Simulation summary

Formula & Symmetry & Method & Result \\
\hline
Sn5Ge4Si3 & Cm & hybrid DFT (HSE06) & density of electronic states g(E) within roughly 0.4 eV on either side of the Fermi level 0.067 states/eV per atom \\
Ti₂PtSiGe & Pmc2₁, #26 & DFT-PBEsol & density of electronic states g(E) within roughly 0.4 eV on either side of the Fermi level 0.643 states/eV per atom; VRH shear modulus G 92.61 GPa; E_VRH 235.5 GPa; highest Γ-point phonon frequency of the simulation cell 422.9 cm⁻¹; Ti₂PtSi₂–Ti₂PtGe₂ mixing energy (P4/mbm endmembers as reference) -0.331 meV atom⁻¹; Poisson's ratio (Hill) 0.272 \\